Within MACE-MPA-0 (machine-learned potential), WRu2Zn [Fm-3m] is found to have an E_form of -0.1 eV/atom.